{"formula": "PaP", "sg": "Fm-3m", "xc": "DFT-r2SCAN", "cell volume per atom [Å3/atom]": 22.1}
{"formula": "Th6AsP2S3", "sg": "No. 12", "xc": "DFT-r2SCAN", "cell volume per atom [Å3/atom]": 24.7}
{"formula": "BaMgO2", "sg": "No. 129", "xc": "DFT-r2SCAN", "cell volume per atom [Å3/atom]": 15.1}
{"formula": "V12AlAs3", "sg": "No. 47", "xc": "DFT-r2SCAN", "cell volume per atom [Å3/atom]": 13.2}
{"formula": "Pt2RhIn", "sg": "No. 123", "xc": "DFT-r2SCAN", "cell volume per atom [Å3/atom]": 15.8}
{"formula": "InGaF4", "sg": "No. 15", "xc": "r2SCAN+rVV10", "cell volume per atom [Å3/atom]": 18.4}
{"formula": "C4H8CuN4O8", "sg": "No. 15", "xc": "r2SCAN+rVV10", "cell volume per atom [Å3/atom]": 9.2}
{"formula": "Rb2SrOs2O7", "sg": "No. 139", "xc": "DFT-r2SCAN", "cell volume per atom [Å3/atom]": 14.2}
{"formula": "AuZn12Ga6", "sg": "No. 148", "xc": "DFT-r2SCAN", "cell volume per atom [Å3/atom]": 17.0}
{"formula": "GaBi", "sg": "No. 225", "xc": "r2SCAN+rVV10", "cell volume per atom [Å3/atom]": 25.6}
{"formula": "BaZnBi3", "sg": "No. 31", "xc": "r2SCAN+rVV10", "cell volume per atom [Å3/atom]": 32.2}
{"formula": "Sc2MgRu", "sg": "No. 123", "xc": "DFT-r2SCAN", "cell volume per atom [Å3/atom]": 20.2}
{"formula": "LiMgHgBi", "sg": "No. 216", "xc": "DFT-r2SCAN", "cell volume per atom [Å3/atom]": 22.9}
{"formula": "Ac2Pd2Au", "sg": "No. 65", "xc": "DFT-r2SCAN", "cell volume per atom [Å3/atom]": 26.0}
{"formula": "La2In2Ge", "sg": "No. 63", "xc": "DFT-r2SCAN", "cell volume per atom [Å3/atom]": 28.7}
{"formula": "SrAu7In2Si2", "sg": "No. 12", "xc": "DFT-r2SCAN", "cell volume per atom [Å3/atom]": 21.6}